DFT results

- cubic yttrium oxide, Au interstitial: r2SCAN meta-GGA (remark: the spin is unsure; a lower state may be missing) number of unpaired spins in charge state +4 1, number of unpaired spins in charge state +3 0.0, number of unpaired spins in charge state +1 0.0, m$_{loc}$(Au), q = +4, PAW-sphere projection 0.26 μ_B
- boron carbide (B$_4$C) in Cm, No. 8, S substitutional on C, Wyckoff 2a site, 6-fold coordinated by B, mean neighbour distance 1.74 Å: r2SCAN meta-GGA number of unpaired spins in charge state +2 0.0, number of unpaired spins in charge state 0 0.0, number of unpaired spins in charge state -1 1, number of unpaired spins in charge state -2 0.0, m$_{loc}$(S), q = -1, PAW-sphere projection 0.09 μ_B
- carbon (C) in Fd-3m, No. 227, substitutional Li impurity: r2SCAN meta-GGA (remark: the spin is unsure) number of unpaired spins in charge state +1 2, number of unpaired spins in charge state -2 1, number of unpaired spins in charge state -3 0.0, m$_{loc}$(Li), q = +1, PAW-sphere projection 0.27 μ_B, m$_{loc}$(Li), q = -2, PAW-sphere projection 0.08 μ_B
- monoclinic HfO2 in P21/c, Ir on Hf's site: r2SCAN meta-GGA (remark: the spin is unsure) number of unpaired spins in charge state +3 2, number of unpaired spins in charge state 0 1, number of unpaired spins in charge state -1 0.0, number of unpaired spins in charge state -3 0.0, m$_{loc}$(Ir), q = +3, PAW-sphere projection 0.88 μ_B, m$_{loc}$(Ir), q = 0, PAW-sphere projection 0.72 μ_B
- zinc selenide (ZnSe), Ti substitutional on Zn: r2SCAN meta-GGA (remark: the spin is unsure) number of unpaired spins in charge state +2 0.0, number of unpaired spins in charge state +1 1, number of unpaired spins in charge state 0 2, m$_{loc}$(Ti), q = +1, PAW-sphere projection 0.92 μ_B, m$_{loc}$(Ti), q = 0, PAW-sphere projection 1.61 μ_B
- InAl7N8 in Cm, Cr on In's site, an ordered alloy: r2SCAN meta-GGA number of unpaired spins in charge state +3 0.0, number of unpaired spins in charge state +2 1, number of unpaired spins in charge state +1 2, number of unpaired spins in charge state 0 3, number of unpaired spins in charge state -1 4, m$_{loc}$(Cr), q = +2, PAW-sphere projection 1.04 μ_B
- monoclinic zirconia in P2$_1$/c, No. 14, Ag interstitial: r2SCAN meta-GGA (remark: the spin is unsure; a lower state may be missing) number of unpaired spins in charge state +3 0.0, number of unpaired spins in charge state +2 1, number of unpaired spins in charge state +1 0.0, number of unpaired spins in charge state -1 0.0, m$_{loc}$(Ag), q = +2, PAW-sphere projection 0.37 μ_B
- Al1 As4 In3 in P-43m, No. 215, Ru substitutional on Al, alloy with an ordered atomic arrangement: r2SCAN+rVV10 (remark: the spin is unsure) number of unpaired spins in charge state +1 0.0, number of unpaired spins in charge state 0 1, m$_{loc}$(Ru), q = 0, PAW-sphere projection 0.54 μ_B